| crystal | system | functional | remark | result |
|---|---|---|---|---|
| rock salt Al0.67Sc0.33N with Mg on 8.33% of the cation sites and Hf on 8.33% of the cation sites | stress-free, one quasi-random Al24Sc16Hf4Mg4N48 cell | HSE06 on r2SCAN+rVV10 geometries | this method missed its lab check | calculated energy band gap (counting any defect levels) 2.0 eV |
| a-InGaZnO4 at a low density of 5.53 g/cm³ | Ga atom (bonded to 4 O; 3.90 Å from the defect) at an O vacancy holding one H (charge -1; as H on metal; the missing O was bonded to 1 In, 1 Ga and 1 Zn; nearest metals Zn at 1.8 Å, In at 2.4 Å, Ga at 2.8 Å, In at 2.9 Å and Zn at 3.0 Å) | r2SCAN | such values missed their lab check; a learned potential made the glass; metals trap two of the electrons, and in HSE06 such forms are almost never as stable as charge +1; includes a lasting rearrangement of the glass | ⁷¹Ga quadrupole coupling constant (C_Q) -20.1 MHz; quadrupolar asymmetry parameter ηQ 0.74 |
| cubic SiC (3C, F-43m) doped with 4.5×10²⁰ cm⁻³ B (0.926% of the C sites) | neutral dopant in a -43m configuration, repeated periodically, cell clamped at the dopant-free r2SCAN lattice | r2SCAN | not checked against measurements | mean nearest-neighbour distance of boron 1.930 Å; B displacement from the substitutional site 0.00 Å; spin magnetic moment per dopant atom 0.57 μ_B; average bond length of the replaced host atom before doping 1.887 Å |
| W substituting for one Mo atom at a depth of 3.0 Å in Mo(100) | - | r2SCAN+rVV10 on rescaled rev-vdW-DF2 geometries | the same calculation in rev-vdW-DF2 missed its lab check on pure metals | E_sub (W replacing Mo, solid W and Mo as references) 0.01 eV; energy change on moving the impurity to this site from an equivalent site 4.6 Å below the surface -0.02 eV |